formula; space group; case; theory; result
GaAl6P7; R3m; -; MACE-MPA-0 (machine-learned potential); "shear modulus (VRH average) 43.72 GPa; Hill Young's modulus EH 113.5 GPa; second-order elastic constant C11 163.7 GPa; second-order elastic constant C12 64.87 GPa; second-order elastic constant C13 52.26 GPa; second-order elastic constant C33 174.3 GPa"
Ti5MoRh4; P4/mmm; -; MACE-MPA-0 (machine-learned potential); "shear modulus (VRH average) 42.03 GPa; Hill Young's modulus EH 116.4 GPa; second-order elastic constant C11 209.2 GPa; second-order elastic constant C12 161.2 GPa; second-order elastic constant C13 135.2 GPa; second-order elastic constant C33 232.6 GPa"
As2 Ga2 Sr1; P6₃/mmc; -; PET-OMat-S (machine-learned potential); "shear modulus (VRH average) 35.74 GPa; Hill Young's modulus EH 86.17 GPa; second-order elastic constant C11 95.92 GPa; second-order elastic constant C12 24.65 GPa; second-order elastic constant C13 26.74 GPa; second-order elastic constant C33 91.03 GPa"
Al1 As2 In4 Sb3; Imm2; -; r2SCAN; "shear modulus (VRH average) 26.48 GPa; Hill Young's modulus EH 67.77 GPa; ν (Hill average) 0.280; calculated Vickers hardness (empirical relation) 3.998 GPa; longitudinal wave speed cL in a polycrystal 4.029 km s⁻¹"
As3 Mn1 Ni4 Y2; P4̄m2; -; MACE-MPA-0 (machine-learned potential); "shear modulus (VRH average) 46.60 GPa; Hill Young's modulus EH 123.3 GPa; second-order elastic constant C11 187.9 GPa; second-order elastic constant C12 61.15 GPa; second-order elastic constant C13 97.90 GPa; second-order elastic constant C33 157.1 GPa"
As6 Ca4 Cu8 Ga1 Ge1; I4̄2m; -; PET-OMAD-S (machine-learned potential); "shear modulus (VRH average) 34.05 GPa; Hill Young's modulus EH 89.60 GPa; second-order elastic constant C11 120.6 GPa; second-order elastic constant C12 54.06 GPa; second-order elastic constant C13 59.03 GPa; second-order elastic constant C33 148.2 GPa"
Ag2 Al5 Co1 Cu2; Cm; -; PET-OMat-S (machine-learned potential); "shear modulus (VRH average) 49.09 GPa; Hill Young's modulus EH 126.4 GPa; ν (Hill average) 0.287; longitudinal wave speed cL in a polycrystal 5.300 km s⁻¹; polycrystalline transverse sound velocity 2.895 km s⁻¹; Debye temperature from elastic constants 387.9 K"
Rh1 V5 Zn2; P4̄m2; -; MACE-MPA-0 (machine-learned potential); "shear modulus (VRH average) 55.12 GPa; Hill Young's modulus EH 146.8 GPa; second-order elastic constant C11 238.4 GPa; second-order elastic constant C12 75.98 GPa; second-order elastic constant C13 105.4 GPa; second-order elastic constant C33 264.9 GPa"
Rb2Pb3Te5; C2/m; -; PBEsol; "shear modulus (VRH average) 7.85 GPa; Hill Young's modulus EH 20.54 GPa; ν (Hill average) 0.308; longitudinal wave speed cL in a polycrystal 2.156 km s⁻¹; polycrystalline transverse sound velocity 1.135 km s⁻¹; Debye temperature from elastic constants 111.5 K"
Cd1 S1 Se3 Zn3; Cm; -; PET-OMat-S (machine-learned potential); "shear modulus (VRH average) 24.67 GPa; Hill Young's modulus EH 64.33 GPa; ν (Hill average) 0.304; longitudinal wave speed cL in a polycrystal 4.202 km s⁻¹; polycrystalline transverse sound velocity 2.229 km s⁻¹; Debye temperature from elastic constants 256.6 K"
Cu2 In3 Ti3; P6̄2m; -; SevenNet-0 (machine-learned potential); "shear modulus (VRH average) 20.34 GPa; Hill Young's modulus EH 56.95 GPa; second-order elastic constant C11 130.0 GPa; second-order elastic constant C12 82.84 GPa; second-order elastic constant C13 85.28 GPa; second-order elastic constant C33 100.1 GPa"
Ca2 Se3 Y1; P3̄m1; -; MACE-MPA-0 (machine-learned potential); "shear modulus (VRH average) 36.30 GPa; Hill Young's modulus EH 89.58 GPa; second-order elastic constant C11 101.3 GPa; second-order elastic constant C12 27.88 GPa; second-order elastic constant C13 38.85 GPa; second-order elastic constant C33 91.29 GPa"
Ge1 Hf1 Ta1; P4/nmm; -; PET-OMat-S (machine-learned potential); "shear modulus (VRH average) 63.55 GPa; Hill Young's modulus EH 167.9 GPa; second-order elastic constant C11 202.1 GPa; second-order elastic constant C12 176.9 GPa; second-order elastic constant C13 81.25 GPa; second-order elastic constant C33 326.4 GPa"
Hg1 Li2 Se3 Si1 Te1; P1; P1-ordered, unlike-pair fraction 50%; MACE-MPA-0 (machine-learned potential); "shear modulus (VRH average) 12.02 GPa; Hill Young's modulus EH 31.34 GPa; largest normal-mode wavenumber at the simulation cell's Brillouin-zone center 419.7 1/cm; energy relative to the Cm ordering -0.607 meV per atom; ν (Hill average) 0.304; longitudinal wave speed cL in a polycrystal 3.003 km s⁻¹"
Cd1 Pb4 Se1 Te4; I4/mmm; -; SevenNet-l3i5 (machine-learned potential); "shear modulus (VRH average) 18.59 GPa; Hill Young's modulus EH 46.70 GPa; second-order elastic constant C11 58.98 GPa; second-order elastic constant C12 36.32 GPa; second-order elastic constant C13 2.45 GPa; second-order elastic constant C33 86.51 GPa"
VFe2; I4/mmm; -; SevenNet-0 (machine-learned potential); "shear modulus (VRH average) 48.66 GPa; Hill Young's modulus EH 135.5 GPa; second-order elastic constant C11 218.7 GPa; second-order elastic constant C12 186.3 GPa; second-order elastic constant C13 209.4 GPa; second-order elastic constant C33 291.4 GPa"